Compound; Symmetry; System; Method; Remark; Result
monoclinic β-Ga2O3 (C2/m) with 8.33% of the Ga atoms replaced by Ta (3.2×10²¹ cm⁻³); -; periodic array of neutral dopants, site beside 6 O, at the undoped r2SCAN lattice, site symmetry m, no spin-orbit coupling; HSE06 on r2SCAN geometries; "not checked against measurements; dopant states pin the Fermi level, so the carrier count is an estimate"; "band center of the lowest majority-spin Ta d-derived CB state above the valence-band maximum 5.78 eV; bottom of the lowest majority-spin Ta d level in the conduction band, above the valence band edge 5.56 eV; upper band edge of the lowest majority-channel Ta d state in the conduction band relative to the VBM 5.90 eV; fractional occupation of the lowest-energy majority-spin Ta d level in the CB 33 %; percentage of the lowest majority-spin Ta d level in the conduction band residing on Ta 74 %"
monoclinic ZrO2; P21/c; Tc on Zr's site, charge 0, spin 3/2, about C1 symmetry, nucleus: Tc with 6 O at 1.94 to 2.16 Å, part of the defect and with the most spin; DD-PBE0 on HSE06 geometries; not checked against measurements; quadrupole coupling constant C_Q of ⁹⁹Tc -11.5 MHz